Computed values

| Compound | Case | Method | Remark | E$_{t}$ − E$_{V}$ (+1/0, o-Hf$_{0.5}$Zr$_{0.5}$O$_{2}$) [eV] | Transition level below conduction band of orthorhombic Hf0.5Zr0.5O2 (+1/0) [eV] | (+1/0) charge transition level above the a-SiO$_{2}$ VBM [eV] | Energy from the +1/0 transition level up to the amorphous SiO$_{2}$ CBM [eV] |
|---|---|---|---|---|---|---|---|
| O-vacancy defect near the Hf$_{0.5}$Zr$_{0.5}$O$_{2}$(100) (orthorhombic)/SiO$_{2}$ (amorphous) interface | 3.0 Å into the orthorhombic Hf0.5Zr0.5O2 from interface 2, at a site bonded to 2 Hf + 1 Zr | HSE06 hybrid DFT | one site in one model; not converged with the cell's size; this method missed its lab check | 4.59 | 0.98 | 5.00 | 2.47 |